DFT results

compound & symmetry & functional & calculated band gap [eV] \\
\hline
Li3H3I2ClBr3 & Cm & DD-r²SCANH+SOC & 6.58 \\
NaGaSTe & Cc & DFT (PBEsol) & 1.98 \\